Simulation summary

Within RPBE, Co substituting for Cu at the Σ5 (310)[001] symmetric tilt grain boundary in θ-CuAl2 (1.1 solute atoms per nm²) (remark: not checked against measurements; may include another fault beside the boundary) is found to have a segregation energy from the same sort of site in bulk CuAl2 (negative if bound) (most stable site) of -0.10 eV.